[DFT (r2SCAN)] rhombohedral Ca2RuZn3 [R-3m, No. 166], (21-31) surface plane: surface energy γ = 1.00 J/m2
[DFT (LDA)] hexagonal HfZr [P-6m2, No. 187], (11-23) surface plane: surface energy γ = 2.13 J/m2
[DFT (r2SCAN)] hexagonal Y4MgN3 [P63/mmc, No. 194], (0001) surface plane: surface energy γ = 0.90 J/m2
[r2SCAN+rVV10] monoclinic Y3Pd4Ga7 [C2/m, No. 12], (20-1) surface plane: surface energy γ = 1.40 J/m2
[r2SCAN+rVV10] monoclinic InRe4C14O14I3 [C2/c, No. 15], (110) surface plane: surface energy γ = 0.11 J/m2
[DFT (r2SCAN)] hexagonal MoNiP2 [P63/mmc, No. 194], (10-13) surface plane, treated as non-magnetic: surface energy γ = 1.57 J/m2
[DFT (LDA)] 2H-indium(II) selenide [P63/mmc, No. 194], (0001) surface plane: surface energy γ = 0.08 J/m2
[DFT (r2SCAN)] Ta5B6 [Cmmm], (010) surface: surface energy γ = 3.94 J/m2
[r2SCAN+rVV10] monoclinic titanium triselenide [P21/m, No. 11], (10-3) surface plane: surface energy γ = 0.25 J/m2
[DFT (r2SCAN)] Mg3Hg12RuS16 [I-43m], (301) surface (remark: perhaps lowered by a distortion): surface energy γ = 0.34 J/m2
[DFT (r2SCAN)] tetragonal calcium metaantimonate [P42/mnm, No. 136], (101) surface plane: surface energy γ = 1.20 J/m2
[DFT (r2SCAN)] orthorhombic CaGaP [Pnma, No. 62], (011) surface plane: surface energy γ = 0.82 J/m2
[r2SCAN+rVV10] orthorhombic ZnHfN2 [Pna21, No. 33], (110) surface plane (remark: may be polar): surface energy γ = 2.02 J/m2
[DFT (r2SCAN)] trigonal LiGeSbTe3 [P3m1, No. 156], (11-20) surface plane: surface energy γ = 0.32 J/m2
[DFT (r2SCAN)] hexagonal Sc6FeTe2 [P-62m, No. 189], (21-30) surface plane: surface energy γ = 0.93 J/m2
[DFT (r2SCAN)] monoclinic Sc2NiGe [P21/m, No. 11], (11-2) surface plane, treated as non-magnetic: surface energy γ = 1.35 J/m2
[DFT (r2SCAN)] orthorhombic Cu9Al27As17PSe18 [Pmm2, No. 25], (100) surface plane: surface energy γ = 0.76 J/m2
[DFT (r2SCAN)] orthorhombic Pt3Si2 [Cmcm, No. 63], (100) surface plane: surface energy γ = 1.28 J/m2
[DFT-PBEsol] 2H-copper scandium oxide, (10-10) surface plane: surface energy γ = 0.81 J/m2
[DFT (r2SCAN)] cubic Au32SeS15 [P-43m, No. 215], (221) surface plane (remark: perhaps lowered by a distortion): surface energy γ = 0.52 J/m2
[DFT (r2SCAN)] cubic Y16Rh15Sn [Fm-3m, No. 225], (210) surface plane: surface energy γ = 1.40 J/m2
[DFT (r2SCAN)] monoclinic Sc4Te5 [C2/m, No. 12], (001) surface plane: surface energy γ = 0.35 J/m2
[DFT (r2SCAN)] orthorhombic Ca3Cu3Ga8 [Immm, No. 71], (100) surface plane: surface energy γ = 1.02 J/m2
[DFT (r2SCAN)] rhombohedral Gd15LuCu16O48 [R3, No. 146], (01-12) surface plane (remark: perhaps lowered by a distortion): surface energy γ = 1.49 J/m2
[DFT (r2SCAN)] Pt3Be2 [P-3m1], (01-12) surface: surface energy γ = 2.20 J/m2
[DFT (r2SCAN)] tetragonal Hf3Sn2 [P4/mbm, No. 127], (100) surface plane: surface energy γ = 1.55 J/m2
[r2SCAN+rVV10] monoclinic BaMg(SeO3)2 [P21/c, No. 14], (011) surface plane: surface energy γ = 0.63 J/m2
[DFT (r2SCAN)] triclinic Ag18PdN6Se5O18 [P1, No. 1], (1-10) surface plane: surface energy γ = 0.48 J/m2
[r2SCAN+rVV10] triclinic Fe3Al2Si3 [P-1, No. 2], (10-2) surface plane, treated as non-magnetic: surface energy γ = 2.36 J/m2
[DFT (r2SCAN)] sigma-phase Ta11Al4, (201) surface plane: surface energy γ = 2.64 J/m2
[r2SCAN+D4] trigonal Zr3TaSe8 [P-3m1, No. 164], (0001) surface plane: surface energy γ = 0.13 J/m2
[DFT (r2SCAN)] orthorhombic Co2NiGe2 [Pmma, No. 51], (101) surface plane: surface energy γ = 1.83 J/m2